First-principles data

Task: estimate the r2SCAN meta-GGA result for the GeMoSc (112̄1) surface [P6̄2m, no. 189].
Answer: surface energy per unit area 1.69 J m-2

Q: What does r2SCAN meta-GGA give for the Ba₂Cd₃O₅ (312) surface [C2/m, no. 12]?
A: The surface energy per unit area is 0.75 J m-2.

Q: What does r²SCAN+rVV10 give for the CrMnSi₂ (001) surface [P2₁, no. 4]?
A: The surface energy per unit area is 2.26 J m-2.

Q: What does r2SCAN meta-GGA give for the (110) surface of IrAs2 [Fdd2]?
A: The surface energy per unit area is 1.62 J m-2.

Q: What does r²SCAN+rVV10 give for the FI₁₃Nb₆ (010) surface [Cmc2₁, no. 36]?
A: The surface energy per unit area is 0.13 J m-2.

Q: What does r2SCAN meta-GGA give for the B₃Be₁₂C₉GeN₃Si₈ (0001) surface [P6₃cm, no. 185]?
A: The surface energy per unit area is 1.45 J m-2.

Task: estimate the r2SCAN meta-GGA result for the (001) surface of Zr7Ni4As8 [Pm] (no spin).
Answer: surface energy per unit area 1.03 J m-2

Q: What does r2SCAN meta-GGA give for the (20-21) surface of Ir2CuB [P63/mmc] (remark: perhaps lowered by a distortion)?
A: The surface energy per unit area is 2.12 J m-2.